{"formula": "an α-In2Se3-type monolayer of Ga2SSe2 (Se-Ga-S-Ga-Se from the bottom)", "case": "in a form with sixfold metals and the middle anion centred (AbCaB), on the polar form's lattice", "xc": "r2SCAN", "remark": "not checked against measurements", "energy relative to the polar form [meV per 5-atom cell]": 667.04}
{"formula": "monolayer AlGaSSe₂ in the α-In₂Se₃ structure (bottom to top: Se-Al-S-Ga-Se)", "case": "the polar form is the one with its fourfold metal below, in a form with sixfold metals and the middle anion centred (AbCaB), on its own relaxed lattice", "xc": "PBEsol", "remark": "not checked against measurements", "energy relative to the polar form [meV per 5-atom cell]": 136.87}
{"formula": "Al₂SeTe₂ monolayer, α-In₂Se₃ structure, selenium-aluminum-tellurium-aluminum-tellurium from the bottom", "case": "the polar form is the one with its fourfold metal below, in a form that is polar, but stacked as AbBaC, on the polar form's lattice", "xc": "r2SCAN+rVV10", "remark": "not checked against measurements", "energy relative to the polar form [meV per 5-atom cell]": -9.44}
{"formula": "α-In₂Se₃-type monolayer of Ga₂S₂Se (S-Ga-Se-Ga-S from the bottom)", "case": "in a form that is polar, but stacked as AbBaC, on the polar form's lattice", "xc": "r2SCAN", "remark": "not checked against measurements", "energy relative to the polar form [meV per 5-atom cell]": -0.03}
{"formula": "α-In₂Se₃-type monolayer of In₂Se₂Te (Se-In-Te-In-Se from the bottom)", "case": "in a form with sixfold metals and the middle anion centred (AbCaB), on the polar form's lattice", "xc": "HSE06 on r2SCAN+rVV10 geometries", "remark": "not checked against measurements; rough at this method's coarser settings", "energy relative to the polar form [meV per 5-atom cell]": 114.01}
{"formula": "α-In₂Se₃-structured Ga₂Se₃ single layer", "case": "at -4% biaxial strain, in a form with both metals fourfold, on the polar form's lattice", "xc": "r2SCAN", "remark": "not checked against measurements", "energy relative to the polar form [meV per 5-atom cell]": 87.54}
{"formula": "Al₂Se₂Te quintuple layer of α-In₂Se₃ type (Te-Al-Se-Al-Se from the top)", "case": "the polar form is the one with its fourfold metal below, in a form with the polarity reversed, on its own relaxed lattice", "xc": "r2SCAN", "remark": "not checked against measurements", "energy relative to the polar form [meV per 5-atom cell]": 79.86}
{"formula": "α-In₂Se₃-structured In₂O₃ single layer", "case": "in a form that is polar, but stacked as AbBaC, on its own relaxed lattice", "xc": "PBEsol", "remark": "not checked against measurements", "energy relative to the polar form [meV per 5-atom cell]": -1.04}
{"formula": "monolayer AlGaS₂Se in the α-In₂Se₃ structure (bottom to top: S-Al-Se-Ga-S)", "case": "the polar form is the one with its fourfold metal below, in a form with sixfold metals and the middle anion off-centre, on the polar form's lattice", "xc": "r2SCAN+rVV10", "remark": "not checked against measurements", "energy relative to the polar form [meV per 5-atom cell]": -61.88}
{"formula": "monolayer AlInTe₃ in the α-In₂Se₃ structure with atomic sequence Te–Al–Te–In–Te from bottom to top", "case": "the polar form is the one with its fourfold metal below, in the reversed form with its fourfold metal above, on the polar form's lattice", "xc": "r2SCAN", "remark": "not checked against measurements", "energy relative to the polar form [meV per 5-atom cell]": 74.60, "electrostatic potential step (vacuum above minus below) [V]": 1.172}